First-principles data

Calculations on Br_O (site 1 of 2) in NiB2O4 in C2/c (3.12% Br doping) with optB86b-vdW (remark: not the ground state) yield a total spin moment per cell of 15 μB and a largest local spin magnetic moment μ_spin of 1.590 μB. With PBEsol, we obtain for a neutral Zr interstitial in Zr2N2O in I4/mmm (25-atom cell) (remark: doubtful: the moment doesn't fit the electron count, so bands are partly filled on this k-mesh) a total spin moment per cell of 1.375 μB and a largest local spin magnetic moment μ_spin of 0.351 μB. With LDA, we obtain for neutral H_i in KLiRhF6 in P312 (27-atom host supercell) (remark: doubtful: the moment doesn't fit the electron count, so bands are partly filled on this k-mesh) a total spin moment per cell of 0.885 μB and a largest local spin magnetic moment μ_spin of 0.589 μB. With HSE06, we obtain for a neutral Mg vacancy (site 1 of 3) in Mg6CrNiO8 in P4/mmm (32-atom cell) a total spin moment per cell of 10 μB and a largest local spin magnetic moment μ_spin of 2.642 μB. Calculations on Al substituting for Fe in CoFe in P-6m2 (1 in 18) with r2SCAN (remark: doubtful) yield a total spin moment per cell of 79.12 μB. With PBEsol, we obtain for P_O (site 4 of 4) in SrAl4O7 in C2/c (on 1 of 14 sublattice sites) a total spin moment per cell of 1 μB and a largest local spin magnetic moment μ_spin of 0.367 μB. Calculations on P substituting for Se in Hf2SnS4Se2 in P-3m1 (1 in 8) with MN15-L (remark: doubtful: the moment doesn't fit the electron count, so bands are partly filled on this k-mesh) yield a total spin moment per cell of 0.778 μB and a largest local spin magnetic moment μ_spin of 0.181 μB. Calculations on Se substituting for V in zircon-type ScVO4 in I41/amd (1 in 6) with AM05 (remark: doubtful: the k-mesh, or the interpolation on it, may be too coarse) yield a total spin moment per cell of 0.111 μB and a largest local spin magnetic moment μ_spin of 0.018 μB. With r2SCAN, we obtain for C_N in rock salt YN in Fm-3m (on 1 of 16 sublattice sites) (remark: doubtful: the moment doesn't fit the electron count, so bands are partly filled on this k-mesh) a total spin moment per cell of 0.778 μB and a largest local spin magnetic moment μ_spin of 0.207 μB. With r2SCAN, we obtain for Cd substituting for Bi (site 3 of 4) in Bi4Ta2O11 in P-1 (1 in 8) a total spin moment per cell of 1 μB and a largest local spin magnetic moment μ_spin of 0.165 μB. With LDA, we obtain for Ag_Mn in MnGaGe in P4/nmm (on 1 of 8 sublattice sites) (remark: doubtful) a total spin moment per cell of 6.96 μB. Calculations on neutral Va_As (site 3 of 4) in Al8P3As4Sb in Pm (64-atom host supercell) with LDA yield a total spin moment per cell of 1.003 μB and a largest local spin magnetic moment μ_spin of 0.085 μB. Calculations on Sb_Se in MgCdSe2 in P-4m2 (on 1 of 16 sublattice sites) with PBEsol+D3(BJ)+SOC (remark: doubtful: the moment doesn't fit the electron count, so bands are partly filled on this k-mesh) yield a total spin moment per cell of 0.836 μB, a largest local spin magnetic moment μ_spin of 0.184 μB and a maximum absolute site-resolved orbital moment m_orb of 0.031 μB. Calculations on neutral S_Au in AuHS in Aem2 (48-atom host supercell) with rVV10 (remark: doubtful) yield a total spin moment per cell of 0.240 μB and a largest local spin magnetic moment μ_spin of 0.086 μB. With PBEsol, we obtain for Na_Ca in PbFCl-type CaHCl in P4/nmm (on 1 of 8 sublattice sites) a total spin moment per cell of 0.989 μB and a largest local spin magnetic moment μ_spin of 0.108 μB. Calculations on Fe_V in MAX-phase V2GaC (on 1 of 16 sublattice sites) with r2SCAN (remark: doubtful) yield a total spin moment per cell of 2.259 μB. With PBEsol+U, we obtain for S_O (site 2 of 3) in K6Fe2O5 in Cm (on 1 of 10 sublattice sites) a total spin moment per cell of 0.000 μB and a largest local spin magnetic moment μ_spin of 3.501 μB. Calculations on vanadium at the Ga position in InGaS3 in P6_1 (on 1 of 6 sublattice sites) with PBEsol yield a total spin moment per cell of 2 μB and a largest local spin magnetic moment μ_spin of 1.538 μB. Calculations on neutral O_i in Na2AuCoO4 in Amm2 (32-atom host supercell) with r2SCAN (remark: not the ground state; doubtful) yield a total spin moment per cell of 8 μB and a largest local spin magnetic moment μ_spin of 1.625 μB. With HSE06, we obtain for O substituting for B (7-fold site) in FeB4 in P63/mmc (1 in 32) (remark: doubtful) a total spin moment per cell of 17.32 μB and a largest local spin magnetic moment μ_spin of 2.605 μB. With LDA, we obtain for a neutral Sc vacancy (site 1 of 2) in Sc2CdSnO6 in R3 (40-atom cell) a total spin moment per cell of 3 μB and a largest local spin magnetic moment μ_spin of 0.586 μB. With r2SCAN, we obtain for neutral Va_Ga (site 2 of 2) in In2Ga2Al3P7 in R3m (42-atom host supercell) (remark: doubtful: the moment doesn't fit the electron count, so bands are partly filled on this k-mesh) a total spin moment per cell of 2.111 μB and a largest local spin magnetic moment μ_spin of 0.386 μB. With r2SCAN, we obtain for W_Nb in La3NbO7 in C222_1 (on 1 of 4 sublattice sites) a total spin moment per cell of 1 μB and a largest local spin magnetic moment μ_spin of 0.470 μB. With PBEsol, we obtain for Sn_Ga in GaNbO4 in C2/m (on 1 of 6 sublattice sites) a total spin moment per cell of 1 μB and a largest local spin magnetic moment μ_spin of 0.161 μB. Calculations on neutral Va_N in Fe7GaN2 in Fm-3m (40-atom host supercell) with r2SCAN (remark: doubtful) yield a total spin moment per cell of 72.12 μB. Calculations on Se_Cl (4-fold site) in MgH2OCl2 in Pnma (12.5% Se doping) with LDA (remark: doubtful: the moment doesn't fit the electron count, so bands are partly filled on this k-mesh) yield a total spin moment per cell of 0.667 μB and a largest local spin magnetic moment μ_spin of 0.275 μB. With optB86b-vdW, we obtain for neutral Va_Nb in TaNbAs2 in Imm2 (biaxially strained by -2.4% in the (001) plane (tetragonal {001}), cell of 36 atoms) (remark: doubtful) a total spin moment per cell of 0.247 μB and a largest local spin magnetic moment μ_spin of 0.019 μB. With r2SCAN, we obtain for neutral Va_Zn in CsTlZn2Sb2 in P-3m1 (24-atom host supercell) (remark: doubtful: the moment doesn't fit the electron count, so bands are partly filled on this k-mesh) a total spin moment per cell of 1.303 μB and a largest local spin magnetic moment μ_spin of 0.145 μB. With AM05, we obtain for Se_Br in Rb2PtBr2I4 in I4/mmm (on 1 of 8 sublattice sites) a total spin moment per cell of 1 μB and a largest local spin magnetic moment μ_spin of 0.457 μB. With r2SCAN, we obtain for Cr substituting for Ge in CuInGeO4 in Cc (1 in 4) a total spin moment per cell of 2 μB. Calculations on Si_Sb (site 2 of 4) in a sheet of Sb4Se3Te3 (on 1 of 8 sublattice sites) with LDA (remark: doubtful: the moment doesn't fit the electron count, so bands are partly filled on this k-mesh) yield a total spin moment per cell of 0.713 μB and a largest local spin magnetic moment μ_spin of 0.164 μB. With optB88-vdW, we obtain for neutral Va_Ge in SnGe2SiO8 in P2/m (48-atom host supercell) (remark: doubtful: the moment doesn't fit the electron count, so bands are partly filled on this k-mesh) a total spin moment per cell of 3.888 μB and a largest local spin magnetic moment μ_spin of 0.553 μB.